With rev-vdW-DF2, we obtain for monoclinic Hf4S4Te3Se (#8) (remark: doubtful: it includes the strain energy of another functional's geometry) an enthalpy of formation of -1.43 eV per atom. Calculations on the (110) surface of chalcopyrite AgGaS2 (I-42d) (14.0 Å film) with PBE+D3(BJ) yield an electron affinity (EA) of 4.03 eV. Calculations on As replacing S (AsS) in a sheet of GaInSSe (1 in 9) with GGA-PBE yield a maximum local spin moment of 0.437 Bohr magnetons. With MS2, we obtain for PbAs2O6 (P-31m) (remark: doubtful: it includes the strain energy of another functional's geometry) an enthalpy of formation of -1.28 eV per atom. With MACE-MPA-0 (machine-learned potential), we obtain for rhombohedral ScTe2Sb3Se(11-20) (#160) (10.4 Å film) a surface energy of 0.06 J/m². With BLYP, we obtain for rhombohedral InAgAu(11-20) (#160) (6.2 Å film) (remark: doubtful: the k-mesh, or the interpolation on it, may be too coarse) a mean density of states in a window of roughly ±0.2 eV centred on E_F of 0.392 states/eV per atom. With GGA-PBEsol, we obtain for tetragonal CoMnEuAs2(100) (#119) (7.9 Å film) a surface energy of 1.47 J/m². With GGA-PBEsol, we obtain for Ti replacing Hf (TiHf) in trigonal Hf2CN (#164) (1 in 18) a substitution energy E_sub of 0.44 eV. Calculations on cubic Co (#225) with BLYP yield a total magnetic moment per atom of 1.64 μB per atom. Experimentally, it has a saturation moment per atom of 1.7 μB (fcc, approximate value). Calculations on a neutral Se interstitial (Se_{i}) in 2H-InSe (#194) (under -4.5% of biaxial strain in the (0001) plane, 32-atom cell, In-rich) with PBE+D3(BJ) yield an energy of formation of 1.19 eV. With GGA-PBEsol, we obtain for orthorhombic In3PSbAs (#25) an atomic volume of 29.2 A^3/atom. Calculations on a neutral Al vacancy (VAl) (next to 8 Al, 2 Nb and 2 W) in tetragonal Al6WNb (#123) (32-atom cell, from the pure elements) with SevenNet-0 (machine-learned potential) yield an energy of formation of 1.24 eV. Calculations on Cs2ZrF6 (P-3m1) with HSE06@PBE yield a calculated E_g (direct) of 9.772 eV. Calculations on P substituting for C in Ti2CN (P4/mmm) (1 in 8) with MACE-MPA-0 (machine-learned potential) yield a substitution energy E_sub of 1.46 eV. Calculations on Ti replacing Sn (TiSn) (next to 6 S) in trigonal Sn2S3Se (#156) (under +1% of biaxial strain in the (0001) plane, 1 in 8) with PBE+D3(BJ) yield a substitution energy E_sub of -1.74 eV. With GGA-PBEsol, we obtain for HfZn2Ge (P4/mmm) a lattice parameter along the a axis of 3.907 Å and a unit cell dimension c of 4.140 Å.